Relaxed structures from a DFT study of P on Ge's site next to P on Ge's site in Ge (Fd-3m)

They can include metastable forms and reference structures, such as a clean host or a free molecule. Learned potentials proposed many of the starting structures, and made any amorphous part.

A periodic cell (Ge214P2), relaxed in HSE06:
216
Lattice="-16.9712 0.0001 0 -0.0001 16.9732 0 0 0 -16.9735" pbc="T T T"
Ge -10.612 0.706 -16.268
Ge -13.471 3.502 -16.274
Ge -7.796 3.547 -16.263
Ge -16.266 6.367 -16.266
Ge -10.623 6.361 -16.272
Ge -4.961 6.383 -16.263
Ge -13.438 9.2 -16.274
Ge -7.774 9.21 -16.272
Ge -2.12 9.199 -16.268
Ge -10.613 12.025 -16.275
Ge -16.265 12.072 -16.326
Ge -4.915 12.058 -16.274
Ge -13.484 14.852 -16.326
Ge -7.781 14.854 -16.266
Ge -16.405 0.744 -16.229
Ge -4.983 0.73 -16.244
Ge -2.144 3.569 -16.244
Ge -2.158 14.992 -16.23
Ge -12.033 2.117 -14.857
Ge -14.858 4.945 -14.854
Ge -12.029 7.783 -14.856
Ge -0.708 7.785 -14.853
Ge -14.857 10.643 -14.887
Ge -9.196 10.617 -14.856
Ge -3.531 10.62 -14.857
Ge -12.056 13.445 -14.887
Ge -6.358 13.445 -14.854
Ge -0.707 13.497 -14.901
Ge -14.91 16.266 -14.9
Ge -9.199 16.267 -14.853
Ge -6.393 2.139 -14.835
Ge -0.75 2.181 -14.793
Ge -9.209 4.958 -14.848
Ge -3.553 4.98 -14.835
Ge -6.371 7.796 -14.848
Ge -3.594 16.309 -14.793
Ge -13.471 0.7 -13.472
Ge -16.263 9.215 -13.459
Ge -2.114 12.058 -13.472
Ge -10.629 14.85 -13.459
Ge -7.797 0.711 -13.426
Ge -2.144 0.73 -13.404
Ge -10.621 3.536 -13.438
Ge -4.959 3.546 -13.428
Ge -16.272 3.566 -13.408
Ge -13.44 6.362 -13.446
Ge -7.784 6.37 -13.438
Ge -2.125 6.383 -13.426
Ge -10.606 9.193 -13.447
Ge -4.95 9.208 -13.437
Ge -13.44 12.028 -13.449
Ge -7.775 12.027 -13.446
Ge -16.269 14.857 -13.437
Ge -4.979 14.86 -13.408
Ge -14.858 2.119 -12.029
Ge -9.209 2.126 -12.016
Ge -3.553 2.139 -11.994
Ge -12.031 4.951 -12.022
Ge -6.372 4.958 -12.015
Ge -0.717 4.97 -12.003
Ge -14.855 7.784 -12.038
Ge -9.196 7.783 -12.024
Ge -3.54 7.796 -12.016
Ge -12.022 10.609 -12.037
Ge -6.365 10.618 -12.022
Ge -0.708 10.63 -12.044
Ge -14.851 13.439 -12.028
Ge -9.197 13.443 -12.039
Ge -3.533 13.445 -12.029
Ge -12.043 16.267 -12.044
Ge -6.384 16.276 -12.003
Ge -0.713 16.272 -12.021
Ge -16.266 0.708 -10.606
Ge -10.623 0.702 -10.613
Ge -4.961 0.711 -10.59
Ge -13.44 3.528 -10.611
Ge -7.784 3.536 -10.603
Ge -2.125 3.547 -10.59
Ge -16.262 6.37 -10.604
Ge -10.608 6.362 -10.611
Ge -4.95 6.37 -10.603
Ge -13.432 9.187 -10.625
Ge -7.776 9.195 -10.611
Ge -2.116 9.21 -10.613
Ge -16.263 12.024 -10.614
Ge -10.6 12.019 -10.625
Ge -4.942 12.027 -10.611
Ge -13.437 14.851 -10.614
Ge -7.783 14.85 -10.604
Ge -2.122 14.854 -10.606
Ge -12.029 2.117 -9.191
Ge -6.371 2.126 -9.178
Ge -0.708 2.121 -9.188
Ge -14.855 4.935 -9.19
Ge -9.196 4.95 -9.191
Ge -3.54 4.958 -9.178
Ge -12.022 7.774 -9.199
Ge -6.363 7.782 -9.191
Ge -0.709 7.775 -9.199
Ge -14.846 10.597 -9.212
Ge -9.188 10.609 -9.199
Ge -3.531 10.617 -9.191
Ge -12.01 13.434 -9.212
Ge -6.349 13.443 -9.19
Ge -0.705 13.437 -9.196
Ge -14.849 16.264 -9.196
Ge -9.188 16.268 -9.199
Ge -3.535 16.267 -9.188
Ge -13.438 0.699 -7.774
Ge -7.774 0.702 -7.764
Ge -2.12 0.706 -7.774
Ge -16.263 3.515 -7.758
Ge -10.606 3.527 -7.78
Ge -4.95 3.536 -7.765
Ge -13.432 6.349 -7.787
Ge -7.775 6.362 -7.779
Ge -2.116 6.361 -7.764
Ge -16.254 9.174 -7.799
Ge -10.599 9.186 -7.787
Ge -4.941 9.193 -7.78
Ge -13.418 12.006 -7.809
Ge -7.762 12.019 -7.787
Ge -2.113 12.025 -7.774
Ge -16.258 14.846 -7.782
Ge -10.588 14.842 -7.799
Ge -4.929 14.85 -7.758
Ge -9.196 2.117 -6.357
Ge -3.531 2.117 -6.354
Ge -12.021 4.936 -6.365
Ge -6.365 4.951 -6.356
Ge -14.846 7.761 -6.376
Ge -9.188 7.774 -6.365
Ge -3.531 7.782 -6.357
Ge -12.012 10.599 -6.375
Ge -6.35 10.608 -6.365
Ge -0.699 10.579 -6.395
Ge -14.827 13.415 -6.399
Ge -9.175 13.434 -6.376
Ge -11.992 16.258 -6.394
Ge -0.702 16.261 -6.366
Ge -14.857 2.087 -6.33
Ge -0.708 4.929 -6.344
Ge -3.501 13.445 -6.33
Ge -6.343 16.267 -6.344
Ge -10.6 6.349 -4.955
Ge -13.418 9.165 -4.968
Ge -7.762 9.187 -4.955
Ge -16.221 11.964 -5.01
Ge -10.578 12.006 -4.968
Ge -13.377 14.808 -5.009
Ge -16.265 0.647 -4.902
Ge -10.613 0.699 -4.948
Ge -4.915 0.7 -4.916
Ge -13.44 3.525 -4.946
Ge -7.775 3.528 -4.946
Ge -2.114 3.501 -4.916
Ge -16.263 6.359 -4.95
Ge -4.942 6.362 -4.946
Ge -2.113 9.2 -4.948
Ge -4.938 12.027 -4.946
Ge -7.773 14.851 -4.95
Ge -2.062 14.852 -4.902
Ge -14.827 10.575 -3.559
Ge -11.988 13.415 -3.559
Ge -0.567 13.4 -3.573
Ge -14.814 16.125 -3.573
Ge -12.056 2.087 -3.529
Ge -6.358 2.119 -3.528
Ge -0.707 2.073 -3.476
Ge -14.851 4.945 -3.535
Ge -9.197 4.935 -3.531
Ge -3.533 4.945 -3.528
Ge -12.01 7.761 -3.54
Ge -6.349 7.784 -3.531
Ge -0.705 7.777 -3.537
Ge -9.175 10.597 -3.54
Ge -3.501 10.643 -3.529
Ge -6.359 13.439 -3.535
Ge -9.191 16.264 -3.537
Ge -3.487 16.265 -3.476
P -16.118 14.705 -2.268
Ge -13.377 11.964 -2.165
Ge -13.484 0.647 -2.121
Ge -7.78 0.708 -2.119
Ge -16.269 3.537 -2.117
Ge -10.629 3.515 -2.123
Ge -4.979 3.566 -2.113
Ge -13.437 6.359 -2.123
Ge -7.783 6.37 -2.123
Ge -2.122 6.367 -2.119
Ge -16.258 9.192 -2.128
Ge -10.588 9.174 -2.131
Ge -4.929 9.215 -2.123
Ge -7.773 12.024 -2.123
Ge -2.062 12.071 -2.121
Ge -10.605 14.846 -2.128
Ge -4.951 14.856 -2.117
Ge -2.158 0.744 -1.981
Ge -14.813 13.401 -0.848
Ge -14.91 2.073 -0.708
Ge -9.198 2.121 -0.706
Ge -3.594 2.18 -0.664
Ge -12.042 4.929 -0.706
Ge -6.384 4.97 -0.698
Ge -0.713 4.953 -0.701
Ge -14.849 7.778 -0.71
Ge -9.188 7.775 -0.706
Ge -3.535 7.785 -0.706
Ge -11.992 10.579 -0.716
Ge -6.343 10.63 -0.706
Ge -0.702 10.608 -0.712
Ge -9.191 13.437 -0.71
Ge -3.487 13.497 -0.708
Ge -12.021 16.261 -0.712
Ge -6.366 16.272 -0.701
P -0.853 16.413 -0.561

A periodic cell (Ge214P2, charge +2), relaxed in HSE06:
216
Lattice="-16.9712 0.0001 0 -0.0001 16.9732 0 0 0 -16.9735" pbc="T T T"
Ge -16.262 0.71 -16.266
Ge -10.611 0.703 -16.267
Ge -4.952 0.709 -16.267
Ge -13.442 3.543 -16.268
Ge -7.766 3.549 -16.265
Ge -2.122 3.527 -16.266
Ge -16.269 6.359 -16.287
Ge -10.606 6.363 -16.267
Ge -13.416 9.192 -16.264
Ge -7.788 9.194 -16.266
P -2.077 9.238 -16.311
Ge -16.291 11.996 -16.26
Ge -10.604 12.025 -16.265
Ge -4.956 12.018 -16.287
Ge -13.456 14.832 -16.259
Ge -7.772 14.845 -16.268
Ge -2.124 14.871 -16.264
Ge -4.93 6.385 -16.237
Ge -12.025 2.125 -14.853
Ge -6.366 2.121 -14.853
Ge -0.706 2.119 -14.85
Ge -9.193 4.949 -14.853
Ge -3.536 4.936 -14.851
Ge -6.379 7.779 -14.851
Ge -0.701 7.807 -14.879
Ge -14.844 10.588 -14.857
Ge -9.195 10.609 -14.85
Ge -3.509 10.615 -14.879
Ge -12.019 13.437 -14.853
Ge -0.728 13.443 -14.857
Ge -14.85 16.269 -14.853
Ge -9.19 16.263 -14.853
Ge -14.856 4.956 -14.841
Ge -12.013 7.773 -14.846
Ge -6.359 13.431 -14.841
Ge -3.542 16.275 -14.846
Ge -2.151 6.385 -13.457
Ge -4.93 9.165 -13.457
Ge -13.434 0.708 -13.437
Ge -7.78 0.707 -13.438
Ge -2.121 0.709 -13.435
Ge -16.265 3.534 -13.438
Ge -10.607 3.534 -13.438
Ge -4.956 3.531 -13.432
Ge -13.432 6.364 -13.436
Ge -7.784 6.359 -13.432
Ge -16.269 9.215 -13.431
Ge -10.606 9.194 -13.435
Ge -13.441 12.033 -13.443
Ge -7.781 12.021 -13.438
Ge -2.101 12.018 -13.431
Ge -16.254 14.846 -13.443
Ge -10.606 14.853 -13.437
Ge -4.951 14.855 -13.436
Ge -14.849 2.121 -12.022
Ge -9.194 2.121 -12.022
Ge -3.535 2.121 -12.021
Ge -12.02 4.948 -12.021
Ge -6.367 4.948 -12.02
Ge -0.699 4.97 -12.043
Ge -14.856 7.769 -12.028
Ge -9.193 7.78 -12.021
Ge -3.536 7.779 -12.008
Ge -12.028 10.606 -12.03
Ge -6.344 10.616 -12.043
Ge -0.705 10.611 -12.003
Ge -14.849 13.438 -12.02
Ge -9.193 13.438 -12.022
Ge -3.546 13.431 -12.028
Ge -12.02 16.267 -12.022
Ge -6.367 16.268 -12.021
Ge -0.709 16.259 -12.03
Ge -16.265 0.704 -10.612
Ge -10.607 0.708 -10.608
Ge -4.95 0.707 -10.607
Ge -13.435 3.535 -10.607
Ge -7.78 3.534 -10.606
Ge -2.123 3.549 -10.621
Ge -16.265 6.365 -10.606
Ge -10.607 6.365 -10.607
Ge -4.956 6.359 -10.603
Ge -13.442 9.196 -10.615
Ge -7.766 9.193 -10.621
Ge -2.122 9.194 -10.599
Ge -16.258 12.029 -10.6
Ge -10.61 12.022 -10.612
Ge -4.95 12.021 -10.606
Ge -2.12 14.845 -10.615
Ge -13.433 14.854 -10.607
Ge -7.78 14.852 -10.607
Ge -12.02 2.121 -9.194
Ge -6.365 2.121 -9.193
Ge -0.707 2.126 -9.198
Ge -14.849 4.949 -9.193
Ge -9.194 4.95 -9.193
Ge -3.535 4.949 -9.194
Ge -12.025 7.78 -9.197
Ge -6.366 7.78 -9.194
Ge -0.706 7.778 -9.191
Ge -14.848 10.608 -9.193
Ge -9.189 10.608 -9.198
Ge -3.537 10.609 -9.191
Ge -12.02 13.437 -9.194
Ge -6.366 13.438 -9.194
Ge -0.708 13.439 -9.193
Ge -14.85 16.268 -9.194
Ge -9.193 16.267 -9.194
Ge -3.535 16.263 -9.197
Ge -13.435 0.708 -7.78
Ge -7.779 0.708 -7.78
Ge -2.121 0.703 -7.775
Ge -16.265 3.539 -7.776
Ge -10.607 3.535 -7.78
Ge -4.95 3.534 -7.78
Ge -13.434 6.365 -7.78
Ge -7.78 6.365 -7.78
Ge -2.121 6.363 -7.781
Ge -16.262 9.193 -7.782
Ge -10.611 9.194 -7.775
Ge -4.952 9.194 -7.781
Ge -13.434 12.022 -7.78
Ge -7.775 12.022 -7.776
Ge -2.122 12.025 -7.782
Ge -16.265 14.853 -7.78
Ge -10.606 14.852 -7.78
Ge -4.95 14.853 -7.78
Ge -14.85 2.122 -6.367
Ge -9.193 2.121 -6.366
Ge -3.535 2.125 -6.362
Ge -12.02 4.95 -6.366
Ge -6.366 4.948 -6.367
Ge -0.709 4.957 -6.359
Ge -14.85 7.781 -6.368
Ge -9.189 7.78 -6.362
Ge -3.542 7.773 -6.374
Ge -12.034 10.61 -6.353
Ge -6.357 10.606 -6.359
Ge -0.707 10.609 -6.374
Ge -14.844 13.443 -6.371
Ge -9.193 13.437 -6.367
Ge -3.534 13.437 -6.368
Ge -12.019 16.268 -6.367
Ge -6.365 16.267 -6.366
Ge -0.706 16.253 -6.353
Ge -16.265 0.708 -4.952
Ge -10.606 0.708 -4.951
Ge -4.95 0.708 -4.952
Ge -13.433 3.534 -4.953
Ge -7.78 3.535 -4.951
Ge -10.606 6.365 -4.952
Ge -4.951 6.364 -4.954
Ge -2.124 9.192 -4.971
Ge -16.264 12.023 -4.965
Ge -10.607 12.022 -4.952
Ge -13.433 14.854 -4.953
Ge -7.78 14.854 -4.953
Ge -2.119 3.543 -4.944
Ge -16.254 6.371 -4.945
Ge -13.455 9.186 -4.931
Ge -7.772 9.196 -4.944
Ge -4.944 12.033 -4.945
Ge -2.129 14.832 -4.931
Ge -12.02 2.122 -3.536
Ge -6.366 2.121 -3.537
Ge -0.708 2.12 -3.538
Ge -14.849 4.947 -3.537
Ge -9.193 4.949 -3.537
Ge -3.546 4.956 -3.53
Ge -12.019 7.781 -3.536
Ge -6.359 7.769 -3.53
Ge -0.728 7.784 -3.542
Ge -14.87 10.638 -3.517
Ge -9.194 10.608 -3.538
Ge -3.531 10.588 -3.542
Ge -12.016 13.443 -3.542
Ge -6.368 13.438 -3.537
Ge -0.678 13.417 -3.517
Ge -14.844 16.272 -3.542
Ge -9.193 16.268 -3.536
Ge -3.534 16.268 -3.536
Ge -13.434 0.708 -2.121
Ge -7.775 0.704 -2.121
Ge -2.122 0.71 -2.124
Ge -16.258 3.528 -2.128
Ge -10.61 3.54 -2.121
Ge -4.95 3.534 -2.12
Ge -13.441 6.371 -2.132
Ge -7.781 6.365 -2.12
Ge -2.101 6.359 -2.117
Ge -16.291 9.188 -2.095
Ge -10.604 9.193 -2.124
Ge -4.956 9.215 -2.117
Ge -13.421 12.023 -2.122
Ge -7.787 12.029 -2.128
Ge -2.128 11.995 -2.094
Ge -4.944 14.846 -2.132
Ge -16.264 14.867 -2.122
Ge -10.607 14.853 -2.121
Ge -14.848 2.12 -0.707
Ge -9.189 2.126 -0.707
Ge -3.537 2.119 -0.708
Ge -0.705 4.931 -0.71
Ge -12.028 4.958 -0.705
Ge -6.344 4.971 -0.715
Ge -14.844 7.784 -0.687
Ge -9.195 7.778 -0.708
Ge -3.509 7.807 -0.714
Ge -12.012 10.609 -0.708
Ge -6.384 10.611 -0.71
P -0.751 10.564 -0.663
Ge -14.87 13.418 -0.737
Ge -9.194 13.439 -0.707
Ge -3.531 13.443 -0.687
Ge -12.034 16.254 -0.709
Ge -6.357 16.259 -0.705
Ge -0.707 16.275 -0.708

A periodic cell (Ge214P2, charge +2), relaxed in HSE06:
216
Lattice="-16.9712 0.0001 0 -0.0001 16.9732 0 0 0 -16.9735" pbc="T T T"
Ge -16.258 0.68 -16.294
Ge -10.598 0.714 -16.26
Ge -4.965 0.708 -16.266
Ge -13.441 3.531 -16.256
Ge -7.779 3.538 -16.267
Ge -2.122 3.551 -16.266
Ge -16.263 6.368 -16.265
Ge -10.61 6.362 -16.267
Ge -4.952 6.366 -16.267
Ge -13.436 9.192 -16.268
Ge -7.775 9.197 -16.267
Ge -2.127 9.186 -16.26
Ge -16.285 12.017 -16.271
Ge -10.604 12.023 -16.268
Ge -4.945 12.029 -16.256
Ge -2.094 14.846 -16.294
Ge -13.429 14.873 -16.271
Ge -7.781 14.851 -16.265
Ge -12.018 2.123 -14.851
Ge -0.736 2.102 -14.872
Ge -14.851 4.953 -14.852
Ge -9.192 4.953 -14.852
Ge -12.02 7.779 -14.852
Ge -6.366 7.779 -14.852
Ge -0.707 7.778 -14.85
Ge -14.839 10.614 -14.858
Ge -9.192 10.607 -14.852
Ge -3.537 10.605 -14.851
Ge -12.027 13.427 -14.858
Ge -6.367 13.439 -14.852
Ge -9.191 16.266 -14.85
Ge -3.516 16.295 -14.872
Ge -6.37 2.128 -14.846
Ge -3.541 4.956 -14.846
Ge -0.686 13.442 -14.846
Ge -14.855 16.246 -14.846
Ge -16.256 3.517 -13.457
Ge -4.93 14.844 -13.457
Ge -13.441 0.718 -13.443
Ge -7.779 0.707 -13.436
Ge -2.122 0.708 -13.423
Ge -10.605 3.539 -13.435
Ge -4.952 3.539 -13.435
Ge -13.435 6.366 -13.436
Ge -7.779 6.366 -13.437
Ge -2.121 6.366 -13.436
Ge -16.266 9.201 -13.444
Ge -10.606 9.193 -13.437
Ge -4.952 9.192 -13.435
Ge -13.434 12.022 -13.434
Ge -7.779 12.023 -13.436
Ge -2.132 12.029 -13.443
Ge -16.262 14.85 -13.418
Ge -10.613 14.854 -13.444
Ge -14.851 2.122 -12.021
Ge -9.192 2.122 -12.021
Ge -3.541 2.128 -12.018
Ge -0.708 4.938 -12.036
Ge -12.02 4.952 -12.022
Ge -6.366 4.953 -12.021
Ge -14.85 7.783 -12.026
Ge -9.192 7.779 -12.022
Ge -3.535 7.779 -12.021
Ge -12.019 10.606 -12.021
Ge -6.365 10.608 -12.022
Ge -0.705 10.615 -12.03
Ge -14.844 13.431 -12.015
Ge -9.196 13.438 -12.026
Ge -3.535 13.439 -12.021
Ge -12.028 16.264 -12.03
Ge -6.352 16.268 -12.036
Ge -0.707 16.267 -12.014
Ge -16.263 0.709 -10.606
Ge -10.61 0.707 -10.612
Ge -4.952 0.707 -10.608
Ge -13.435 3.538 -10.608
Ge -7.779 3.537 -10.608
Ge -2.121 3.538 -10.608
Ge -16.264 6.361 -10.613
Ge -10.606 6.366 -10.608
Ge -4.951 6.366 -10.608
Ge -13.436 9.192 -10.608
Ge -7.779 9.193 -10.608
Ge -2.121 9.197 -10.612
Ge -16.264 12.021 -10.607
Ge -10.605 12.023 -10.608
Ge -4.951 12.023 -10.608
Ge -13.433 14.852 -10.607
Ge -7.774 14.852 -10.613
Ge -2.123 14.851 -10.606
Ge -12.02 2.122 -9.195
Ge -6.366 2.122 -9.194
Ge -0.707 2.124 -9.196
Ge -14.85 4.948 -9.191
Ge -9.192 4.952 -9.195
Ge -3.535 4.953 -9.194
Ge -12.02 7.779 -9.195
Ge -6.365 7.779 -9.195
Ge -0.707 7.784 -9.19
Ge -14.85 10.607 -9.195
Ge -9.192 10.608 -9.195
Ge -3.536 10.607 -9.195
Ge -12.019 13.438 -9.195
Ge -6.361 13.438 -9.191
Ge -0.708 13.436 -9.197
Ge -14.848 16.267 -9.197
Ge -9.197 16.266 -9.19
Ge -3.538 16.266 -9.196
Ge -13.436 0.706 -7.782
Ge -7.775 0.707 -7.777
Ge -2.127 0.714 -7.788
Ge -16.266 3.53 -7.773
Ge -10.605 3.537 -7.781
Ge -4.952 3.539 -7.782
Ge -13.435 6.365 -7.782
Ge -7.779 6.366 -7.781
Ge -2.121 6.362 -7.776
Ge -16.263 9.207 -7.767
Ge -10.605 9.192 -7.782
Ge -4.951 9.193 -7.781
Ge -13.43 12.017 -7.785
Ge -7.779 12.023 -7.782
Ge -2.12 12.023 -7.782
Ge -16.264 14.852 -7.789
Ge -10.619 14.851 -7.767
Ge -4.943 14.854 -7.773
Ge -14.839 2.116 -6.36
Ge -9.192 2.122 -6.367
Ge -3.537 2.123 -6.369
Ge -0.705 4.944 -6.358
Ge -12.019 4.953 -6.368
Ge -6.365 4.952 -6.366
Ge -14.85 7.779 -6.367
Ge -9.192 7.779 -6.366
Ge -3.536 7.779 -6.367
Ge -12.019 10.606 -6.368
Ge -6.366 10.606 -6.368
Ge -14.849 13.437 -6.38
Ge -9.192 13.438 -6.367
Ge -3.53 13.427 -6.36
Ge -6.358 16.264 -6.358
Ge -0.709 16.269 -6.385
Ge -0.715 10.628 -6.345
Ge -12.041 16.274 -6.346
Ge -16.285 0.703 -4.957
Ge -10.604 0.706 -4.951
Ge -13.434 3.54 -4.952
Ge -7.779 3.538 -4.951
Ge -16.264 6.367 -4.953
Ge -10.605 6.365 -4.951
Ge -4.951 6.366 -4.951
Ge -13.43 9.189 -4.957
Ge -7.779 9.192 -4.951
Ge -2.12 9.192 -4.951
Ge -10.601 12.017 -4.957
Ge -4.953 12.022 -4.952
Ge -7.78 14.852 -4.953
Ge -2.116 14.873 -4.957
Ge -4.945 0.718 -4.945
Ge -2.132 3.531 -4.945
Ge -16.235 12.043 -4.931
Ge -13.455 14.823 -4.931
Ge -12.026 2.116 -3.547
Ge -6.367 2.122 -3.535
Ge -0.686 2.128 -3.532
Ge -9.196 4.948 -3.536
Ge -14.843 4.959 -3.543
Ge -3.535 4.953 -3.535
Ge -12.019 7.779 -3.536
Ge -6.361 7.783 -3.536
Ge -0.708 7.777 -3.538
Ge -14.849 10.594 -3.537
Ge -9.192 10.607 -3.536
Ge -3.53 10.614 -3.547
Ge -12.006 13.437 -3.537
Ge -6.373 13.431 -3.543
Ge -0.713 13.465 -3.509
Ge -3.542 16.246 -3.532
Ge -14.877 16.273 -3.509
Ge -9.19 16.267 -3.538
Ge -13.455 12.043 -2.151
Ge -13.429 0.703 -2.101
Ge -7.781 0.709 -2.123
Ge -2.094 0.68 -2.128
Ge -10.613 3.53 -2.12
Ge -4.93 3.516 -2.13
Ge -16.262 3.556 -2.124
Ge -13.433 6.367 -2.122
Ge -7.774 6.361 -2.122
Ge -2.123 6.368 -2.123
Ge -16.264 9.185 -2.122
Ge -10.619 9.207 -2.123
Ge -4.943 9.201 -2.12
Ge -7.78 12.021 -2.122
Ge -2.116 12.017 -2.101
Ge -4.97 14.85 -2.124
P -16.308 14.896 -2.078
Ge -10.598 14.852 -2.122
P -0.663 16.222 -0.752
Ge -14.855 2.128 -0.728
Ge -9.191 2.124 -0.708
Ge -3.516 2.102 -0.678
Ge -12.028 4.944 -0.709
Ge -6.352 4.938 -0.706
Ge -0.707 4.96 -0.707
Ge -14.848 7.777 -0.707
Ge -9.197 7.784 -0.708
Ge -3.538 7.778 -0.708
Ge -12.041 10.628 -0.7
Ge -6.358 10.615 -0.709
Ge -0.709 10.589 -0.705
Ge -9.19 13.436 -0.707
Ge -3.542 13.442 -0.728
Ge -14.877 13.464 -0.701
Ge -12.001 16.269 -0.705
Ge -6.374 16.267 -0.707
